compound & system & functional & remark & reaction enthalpy at 298 K [eV] \\
\hline
the reaction Mo(CH2CHCH2)4(g) + NH3(g) → Mo(s) + 11/3 CH3CHCH2(g) + HCN(g) & - & ωB97M-V with measured sublimation enthalpies & this method missed its lab check & -1.22 \\
the reaction Ru(C6H6)(chd)(g) → Ru(s) + 2 C6H6(g) + H2(g) & chd: 1,3-cyclohexadiene & CCSD(T) with measured sublimation enthalpies & - & -0.82 \\
reaction of Rh(CH$_2$CHCH$_2$)$_3$(g) with 9 NH$_3$(g) to give Rh(s), 9 HCN(g) and 33/2 H$_2$(g) & - & ωB97M(2) with measured sublimation enthalpies & the same calculation in ωB97M-V missed its lab check & 14.71 \\
reaction Nb(N(CH3)2)5(g) + 2 SiH3N(CH3)2(g) → NbSi2(s) + 7 CH3NCH2(g) + 13/2 H2(g) & - & ωB97M(2) with measured sublimation enthalpies and rev-vdW-DF2's formation energy of the solid & the same calculation in ωB97M-V missed its lab check & 6.38 \\
reaction 3 Ir(Me-amd)(CO)2(g) + 10 SiH3Cl(g) → Ir3Si5(s) + 3 CH3CHNCH3(g) + 5 SiCl2(g) + 3 HCN(g) + 6 CO(g) + 33/2 H2(g) & Me-amd: N,N'-dimethylacetamidinate & ωB97M-V with measured sublimation enthalpies and rev-vdW-DF2's formation energy of the solid & this method missed its lab check & 7.25 \\
reaction 5 MoO2Cl2(g) + 22 SiHCl3(g) → Mo5Si3(s) + 19 SiCl4(g) + H2(g) + 10 H2O(g) & - & ωB97M-V with measured sublimation enthalpies and rev-vdW-DF2's formation energy of the solid & this method missed its lab check & -16.81 \\
reaction Ti(N(CH3)2)3Cp(g) + 2 SiH4(g) → TiSi2(s) + 3 CH3NCH2(g) + 5/2 C2H4(g) + 3 H2(g) & - & ωB97M(2) with measured sublimation enthalpies and rev-vdW-DF2's formation energy of the solid & the same calculation in ωB97M-V missed its lab check & 3.32 \\
overall reaction TiBr$_4$(g) + (7/6) Al(CH$_3$)$_3$(g) = TiAl(s) + (1/6) AlBr$_3$(g) + (7/2) CH$_3$Br(g) & - & CCSD(T) with measured sublimation enthalpies and rev-vdW-DF2's formation energy of the solid & - & 3.72 \\
the reaction WOCl4(g) + 5 SiH4(g) → WSi2(s) + 2 SiCl2(g) + SiO(g) + 10 H2(g) & - & ωB97M-V with measured sublimation enthalpies and rev-vdW-DF2's formation energy of the solid & this method missed its lab check & -0.17 \\
overall reaction MoO$_2$Br$_2$ (g) + 5SiH$_2$Cl$_2$ (g) → MoSi$_2$ (s) + SiBr$_2$ (g) + 2SiO (g) + 10HCl (g) & - & ωB97M-V with measured sublimation enthalpies and rev-vdW-DF2's formation energy of the solid & this method missed its lab check & 7.62 \\
the reaction Ir(acac)3(g) + 5 AlH(CH3)2(g) → IrAl(s) + 4 AlH2(CH3)(g) + 3 CH2CCHCCH(g) + 6 CO(g) + 12 H2(g) & acac: acetylacetonate & ωB97M(2) with measured sublimation enthalpies and rev-vdW-DF2's formation energy of the solid & the same calculation in ωB97M-V missed its lab check & 19.71 \\
reaction 1/2 Co2(CO)8(g) + Si2H6(g) → CoSi2(s) + 4 CO(g) + 3 H2(g) & - & ωB97M(2) with measured sublimation enthalpies and rev-vdW-DF2's formation energy of the solid & the same calculation in ωB97M-V missed its lab check & 2.24 \\
the reaction IrH(PF3)4(g) + 1/6 CH3CH(CH3)OH(g) → Ir(s) + 4 PF3(g) + 1/2 CH4(g) + 1/6 H2O(g) & - & CCSD(T) with measured sublimation enthalpies & - & 2.24 \\
reaction Ru(Me-amd)2(CO)2(g) + 6 Al(C2H5)3(g) → RuAl6(s) + 2 CH3CHNCH3(g) + 13 C2H4(g) + 6 C2H6(g) + 2 CO(g) + 2 NH3(g) & Me-amd: N,N'-dimethylacetamidinate & ωB97M-V with measured sublimation enthalpies and rev-vdW-DF2's formation energy of the solid & this method missed its lab check & 4.36 \\
reaction Rh(CH2CHCH2)(CO)2(g) + 2 Al(CH3)2Cl(g) → RhAl(s) + Al(CH3)Cl2(g) + CH3CHCH2(g) + 3/2 C2H2(g) + 2 CO(g) + 5/2 H2(g) & - & ωB97M-V with measured sublimation enthalpies and rev-vdW-DF2's formation energy of the solid & this method missed its lab check & 2.08 \\